{"compound": "BN", "space_group": "P-6m2", "system": "sheet, 3 layers", "method": "non-SCC DFTB+LJ (tight binding)", "electron effective mass [m_0]": 0.54}